With r2SCAN meta-GGA, we obtain for NaZn(CO3)(OH) in Pc (remark: signs depend on the cell's orientation) an ions' part of the Pockels coefficient (r23) of 2.14 pm/V, an ions' part of the Pockels coefficient (r42) of 1.35 pm/V, an ions' part of the Pockels coefficient (r33) of -1.62 pm/V, an ions' part of the Pockels coefficient (r62) of 1.02 pm/V, an ions' part of the Pockels coefficient (r21) of 1.04 pm/V and an ions' part of the Pockels coefficient (r13) of 0.98 pm/V.
With r2SCAN and r2SCAN+rVV10, we obtain for Cd4TeSe2S in I-42m (remark: signs depend on the cell's orientation) an ions' part of the Pockels coefficient (r41) of 0.85 pm/V and an ions' part of the Pockels coefficient (r63) of 0.81 pm/V.
Calculations on silver niobium telluride (Ag3NbTe4) in P-43m with r2SCAN and r2SCAN+rVV10 (remark: signs depend on the cell's orientation) yield an ions' part of the Pockels coefficient (r41) of -0.41 pm/V.
With r2SCAN meta-GGA, we obtain for BiTiNbO6 in P1 (remark: signs depend on the cell's orientation) an ions' part of the Pockels coefficient (r13) of -3.49 pm/V, an ions' part of the Pockels coefficient (r42) of -3.33 pm/V, an ions' part of the Pockels coefficient (r22) of 2.93 pm/V, an ions' part of the Pockels coefficient (r23) of -2.48 pm/V, an ions' part of the Pockels coefficient (r32) of 2.30 pm/V and an ions' part of the Pockels coefficient (r63) of 2.05 pm/V.
Calculations on indium telluride (In7Te10) in R32 with r2SCAN and r2SCAN+rVV10 (remark: signs depend on the cell's orientation) yield an ions' part of the Pockels coefficient (r11) of -0.39 pm/V and an ions' part of the Pockels coefficient (r41) of -0.98 pm/V.
Calculations on chalcopyrite ZnSnP2 with r2SCAN meta-GGA (remark: signs depend on the cell's orientation) yield an ions' part of the Pockels coefficient (r63) of 0.46 pm/V and an ions' part of the Pockels coefficient (r41) of 0.53 pm/V.
Calculations on AgBS2 in I-42d with r2SCAN meta-GGA (remark: signs depend on the cell's orientation) yield an ions' part of the Pockels coefficient (r41) of -0.87 pm/V and an ions' part of the Pockels coefficient (r63) of -0.30 pm/V.
Calculations on silver sulfide (Ag2S3) in Fdd2 with r2SCAN and r2SCAN+rVV10 (remark: signs depend on the cell's orientation) yield an ions' part of the Pockels coefficient (r13) of 3.74 pm/V, an ions' part of the Pockels coefficient (r51) of 1.25 pm/V, an ions' part of the Pockels coefficient (r33) of 4.05 pm/V, an ions' part of the Pockels coefficient (r23) of 0.74 pm/V and an ions' part of the Pockels coefficient (r42) of 0.16 pm/V.
Calculations on copper gallium sulfide (CuGa5S8) in C2 with r2SCAN meta-GGA (remark: signs depend on the cell's orientation) yield an ions' part of the Pockels coefficient (r12) of -0.61 pm/V, an ions' part of the Pockels coefficient (r32) of 0.63 pm/V, an ions' part of the Pockels coefficient (r43) of 0.61 pm/V, an ions' part of the Pockels coefficient (r61) of -0.55 pm/V, an ions' part of the Pockels coefficient (r63) of -0.04 pm/V and an ions' part of the Pockels coefficient (r22) of -0.03 pm/V.
With r2SCAN meta-GGA, we obtain for cadmium beryllium oxide (Cd2BeO3) in Cmc2_1 (remark: signs depend on the cell's orientation) an ions' part of the Pockels coefficient (r33) of -0.45 pm/V, an ions' part of the Pockels coefficient (r13) of 1.27 pm/V, an ions' part of the Pockels coefficient (r51) of 0.58 pm/V, an ions' part of the Pockels coefficient (r23) of 0.87 pm/V and an ions' part of the Pockels coefficient (r42) of 0.49 pm/V.
With r2SCAN meta-GGA, we obtain for LiGaSiO4 in Pna2_1 (remark: signs depend on the cell's orientation) an ions' part of the Pockels coefficient (r33) of 0.52 pm/V, an ions' part of the Pockels coefficient (r23) of 0.08 pm/V, an ions' part of the Pockels coefficient (r13) of 0.05 pm/V, an ions' part of the Pockels coefficient (r42) of -0.24 pm/V and an ions' part of the Pockels coefficient (r51) of -0.04 pm/V.
Calculations on SrCaB5O9Cl·H2O in P1 with r2SCAN meta-GGA (remark: signs depend on the cell's orientation) yield an ions' part of the Pockels coefficient (r42) of 2.57 pm/V, an ions' part of the Pockels coefficient (r12) of -2.60 pm/V, an ions' part of the Pockels coefficient (r62) of 1.90 pm/V, an ions' part of the Pockels coefficient (r51) of 1.03 pm/V, an ions' part of the Pockels coefficient (r32) of -1.43 pm/V and an ions' part of the Pockels coefficient (r13) of 0.87 pm/V.
With r2SCAN meta-GGA, we obtain for bismuth magnesium titanium oxide (Bi2MgTiO6) in P1 (remark: signs depend on the cell's orientation) an ions' part of the Pockels coefficient (r11) of -17.4 pm/V, an ions' part of the Pockels coefficient (r22) of -15.6 pm/V, an ions' part of the Pockels coefficient (r12) of 10.5 pm/V, an ions' part of the Pockels coefficient (r62) of -5.22 pm/V, an ions' part of the Pockels coefficient (r51) of 4.86 pm/V and an ions' part of the Pockels coefficient (r33) of 3.10 pm/V.
With r2SCAN meta-GGA, we obtain for CsClO3 in R3m (remark: signs depend on the cell's orientation) an ions' part of the Pockels coefficient (r51) of 1.44 pm/V, an ions' part of the Pockels coefficient (r13) of 1.31 pm/V, an ions' part of the Pockels coefficient (r22) of -0.98 pm/V and an ions' part of the Pockels coefficient (r33) of -0.12 pm/V.
With r2SCAN meta-GGA, we obtain for magnesium cadmium zinc sulfide (MgCdZn2S4) in I-42m (remark: signs depend on the cell's orientation) an ions' part of the Pockels coefficient (r63) of -0.57 pm/V and an ions' part of the Pockels coefficient (r41) of -0.42 pm/V.
Calculations on Al2SiTe in I-42d with r2SCAN and r2SCAN+rVV10 (remark: signs depend on the cell's orientation) yield an ions' part of the Pockels coefficient (r63) of -0.19 pm/V and an ions' part of the Pockels coefficient (r41) of -0.31 pm/V.
With r2SCAN meta-GGA, we obtain for chalcopyrite MgGeAs2 (remark: signs depend on the cell's orientation) an ions' part of the Pockels coefficient (r63) of 0.97 pm/V and an ions' part of the Pockels coefficient (r41) of 0.80 pm/V.
Calculations on MgHg2Se2S in Cmc2_1 with r2SCAN and r2SCAN+rVV10 (remark: signs depend on the cell's orientation) yield an ions' part of the Pockels coefficient (r33) of -8.17 pm/V, an ions' part of the Pockels coefficient (r23) of 3.55 pm/V, an ions' part of the Pockels coefficient (r42) of 2.54 pm/V, an ions' part of the Pockels coefficient (r13) of 2.47 pm/V and an ions' part of the Pockels coefficient (r51) of 1.63 pm/V.
Calculations on Cu2MgSiTeSe3 in Cm with r2SCAN meta-GGA (remark: signs depend on the cell's orientation) yield an ions' part of the Pockels coefficient (r51) of -0.39 pm/V, an ions' part of the Pockels coefficient (r13) of 0.25 pm/V, an ions' part of the Pockels coefficient (r42) of 0.07 pm/V, an ions' part of the Pockels coefficient (r23) of -0.29 pm/V, an ions' part of the Pockels coefficient (r53) of -0.36 pm/V and an ions' part of the Pockels coefficient (r31) of -0.27 pm/V.
With r2SCAN meta-GGA, we obtain for gallium sulfide (Ga2S3) in Imm2 (remark: signs depend on the cell's orientation) an ions' part of the Pockels coefficient (r51) of 1.91 pm/V, an ions' part of the Pockels coefficient (r23) of -0.43 pm/V, an ions' part of the Pockels coefficient (r42) of -0.25 pm/V, an ions' part of the Pockels coefficient (r13) of 0.05 pm/V and an ions' part of the Pockels coefficient (r33) of -0.56 pm/V.
With r2SCAN and r2SCAN+rVV10, we obtain for In2Se3 in Cc (remark: signs depend on the cell's orientation) an ions' part of the Pockels coefficient (r33) of -4.56 pm/V, an ions' part of the Pockels coefficient (r23) of 2.79 pm/V, an ions' part of the Pockels coefficient (r21) of -1.14 pm/V, an ions' part of the Pockels coefficient (r62) of -1.00 pm/V, an ions' part of the Pockels coefficient (r42) of 1.17 pm/V and an ions' part of the Pockels coefficient (r13) of 1.39 pm/V.
With r2SCAN meta-GGA, we obtain for lithium niobium oxide (LiNb3O8) in Cm (remark: signs depend on the cell's orientation) an ions' part of the Pockels coefficient (r62) of -11.0 pm/V, an ions' part of the Pockels coefficient (r42) of 5.10 pm/V, an ions' part of the Pockels coefficient (r11) of -3.11 pm/V, an ions' part of the Pockels coefficient (r33) of 4.39 pm/V, an ions' part of the Pockels coefficient (r51) of -2.50 pm/V and an ions' part of the Pockels coefficient (r21) of -2.02 pm/V.
With r2SCAN meta-GGA, we obtain for AgCu2PS4 in Pmn21 (remark: signs depend on the cell's orientation) an ions' part of the Pockels coefficient (r33) of 0.83 pm/V, an ions' part of the Pockels coefficient (r23) of -0.90 pm/V, an ions' part of the Pockels coefficient (r42) of -0.55 pm/V, an ions' part of the Pockels coefficient (r13) of -0.56 pm/V and an ions' part of the Pockels coefficient (r51) of -0.53 pm/V.
With r2SCAN meta-GGA, we obtain for Ag2CuAsO4 in P1 (remark: signs depend on the cell's orientation) an ions' part of the Pockels coefficient (r11) of -6.31 pm/V, an ions' part of the Pockels coefficient (r53) of -3.34 pm/V, an ions' part of the Pockels coefficient (r62) of -0.57 pm/V, an ions' part of the Pockels coefficient (r31) of -8.30 pm/V, an ions' part of the Pockels coefficient (r22) of 5.54 pm/V and an ions' part of the Pockels coefficient (r42) of 0.95 pm/V.
Calculations on HgZn2S3 in Fdd2 with r2SCAN meta-GGA (remark: signs depend on the cell's orientation) yield an ions' part of the Pockels coefficient (r13) of 3.36 pm/V, an ions' part of the Pockels coefficient (r23) of -3.08 pm/V, an ions' part of the Pockels coefficient (r51) of 2.06 pm/V, an ions' part of the Pockels coefficient (r42) of -1.95 pm/V and an ions' part of the Pockels coefficient (r33) of -0.12 pm/V.
With r2SCAN meta-GGA, we obtain for Ca2ZrSnO6 in R3 (remark: signs depend on the cell's orientation) an ions' part of the Pockels coefficient (r33) of 2.74 pm/V, an ions' part of the Pockels coefficient (r22) of -0.25 pm/V, an ions' part of the Pockels coefficient (r11) of 0.15 pm/V, an ions' part of the Pockels coefficient (r13) of 0.11 pm/V, an ions' part of the Pockels coefficient (r51) of 0.10 pm/V and an ions' part of the Pockels coefficient (r41) of 0.00 pm/V.
With r2SCAN and r2SCAN+rVV10, we obtain for Mg2Cd3Se5 in I-4m2 (remark: signs depend on the cell's orientation) an ions' part of the Pockels coefficient (r51) of 0.59 pm/V and an ions' part of the Pockels coefficient (r13) of 0.43 pm/V.
With r2SCAN meta-GGA, we obtain for Zn2SnGeP4 in I-4 (remark: signs depend on the cell's orientation) an ions' part of the Pockels coefficient (r63) of -0.42 pm/V, an ions' part of the Pockels coefficient (r41) of -0.41 pm/V, an ions' part of the Pockels coefficient (r51) of -0.04 pm/V and an ions' part of the Pockels coefficient (r13) of -0.08 pm/V.
Calculations on wurtzite AlSb with r2SCAN and r2SCAN+rVV10 (remark: signs depend on the cell's orientation) yield an ions' part of the Pockels coefficient (r33) of 0.73 pm/V, an ions' part of the Pockels coefficient (r13) of -0.17 pm/V and an ions' part of the Pockels coefficient (r51) of -0.17 pm/V.
Calculations on CuPN2 in I-42d with r2SCAN meta-GGA (remark: signs depend on the cell's orientation) yield an ions' part of the Pockels coefficient (r41) of -0.79 pm/V and an ions' part of the Pockels coefficient (r63) of -0.56 pm/V.
With r2SCAN meta-GGA, we obtain for PrBS3 in Pna2_1 (remark: signs depend on the cell's orientation) an ions' part of the Pockels coefficient (r42) of -2.49 pm/V, an ions' part of the Pockels coefficient (r23) of -1.49 pm/V, an ions' part of the Pockels coefficient (r33) of 0.82 pm/V, an ions' part of the Pockels coefficient (r51) of -0.56 pm/V and an ions' part of the Pockels coefficient (r13) of -0.47 pm/V.
Calculations on zinc beryllium sulfide (Zn4BeS5) in I-4m2 with r2SCAN meta-GGA (remark: signs depend on the cell's orientation) yield an ions' part of the Pockels coefficient (r51) of 0.29 pm/V and an ions' part of the Pockels coefficient (r13) of 0.16 pm/V.